First-principles data

formula & space group & theory & mean atomic volume [A^3/atom] \\
\hline
Cu$_3$AgO$_2$ & R$\bar{3}$m, #166 & AM05 & 13.8 \\